Simulation summary

Calculations on Zn₃Sc₂Hf [#123] with HSE06 yield a D(E) averaged from about 0.2 eV below to about 0.2 eV above EF of 0.523 states/eV per atom.

With HSE06, we obtain for AlPd₅ [#123] a computed bandgap of 0.0 eV.

Calculations on Zn₂SnCuO₄ [#44] (at 4 GPa) with TASK yield a D(E) averaged from about 0.2 eV below to about 0.2 eV above EF of 0.281 states/eV per atom.

Calculations on CoReSi [#189] with PBEsol yield a D(E) averaged from about 0.2 eV below to about 0.2 eV above EF of 0.861 states/eV per atom.

Calculations on alpha-magnesium chloride with rev-vdW-DF2 yield an elastic tensor component C33 of 27.26 GPa, an elastic tensor component C44 of 5.94 GPa and a νH of 0.263.

With HSE06, we obtain for chalcopyrite zinc silicon phosphide [#122] ((110) biaxial strain, ε∥ = -2.4%, ε⊥ = 0) a computed bandgap of 1.7 eV. As measured, unstrained ZnSiP2 (I-42d) has a band gap of 2.13 eV (77 K, pseudodirect, possibly indirect or defect-related; E perpendicular to c, absorption).

With PBEsol, we obtain for AlScLu₂O₆ [#12] (uniaxial [010] strain of +3%) a cell volume per atom of 11 Å³ per atom.

Calculations on Pb4SnSe3Te2 [R-3m] with optB88-vdW (remark: doubtful: it includes the strain energy of another functional's geometry) yield a ΔEf of -0.5 eV atom⁻¹.